{"compound": "CrInS3", "system": "antimony substituting for sulfur (next to 1 Cr and 2 In) in a sheet, sublattice concentration 1/12", "method": "r2SCAN", "remark": "doubtful: the moment doesn't fit the electron count, so bands are partly filled on this k-mesh", "net spin moment of the cell [μB]": 12.33, "largest spin moment on one atom [μB]": 3.079}
{"compound": "In2Te3", "space_group": "Cm", "system": "As substituting for Te (3-fold site), 1 in 21", "method": "HSE06", "remark": "doubtful", "net spin moment of the cell [μB]": 0.500, "largest spin moment on one atom [μB]": 0.052}